## helium–sodium neutral-atom pair in isolation, lowest-lying state found, central collision (b = 0), energy in the centre-of-mass frame
scalar-relativistic r2SCAN results
remark: not checked against measurements
closest-approach distance at 1 eV: 1.581 Å
closest-approach distance at 3 eV: 1.291 Å
closest-approach distance at 10 eV: 1.008 Å
closest-approach distance at 30 eV: 0.754 Å
closest-approach distance at 100 eV: 0.454 Å
closest-approach distance at 300 eV: 0.2724 Å

## SiFN(CH3)2 adsorbed on Si-terminated TaSi2(10-12)
r2SCAN+rVV10//rev-vdW-DF2 results
remark: the same calculation in rev-vdW-DF2 missed its lab check
formation energy relative to CH4(g), NH3(g), SiH4(g), HF(g) and H2(g): -0.88 eV

## α-cristobalite SiO2(101) with 4.9 Q3 silanols (single Si-OH) per nm², reaction O-Hf(MeCp)2(OMe)* + H2O → O-Hf(MeCp)2(OH)* + MeOH (co-reactant's ligand exchange; following O-H* + Hf(MeCp)2Me(OMe) → O-Hf(MeCp)2(OMe)* + CH4; the grafted Hf is bonded to one O of the surface), surface cell area 1.63 nm²
HSE06-D3(BJ)//r2SCAN+rVV10 results
remark: r2SCAN+rVV10 missed its lab check on barriers; a higher saddle may lie on the way
E_a (relative to the adsorbed state): 1.48 eV
transition-state energy relative to the separated reactants: 0.73 eV
ΔE‡_rev (adsorbed products): 0.77 eV

## splitting of surface-bound MoF2 into surface-bound MoF and one fluorine adatom on the (001) face of beta-Mo2N terminated by molybdenum and nitrogen
rev-vdW-DF2 results
remark: this method missed its lab check
energy barrier for the surface reaction from the adsorbed initial state: 0.69 eV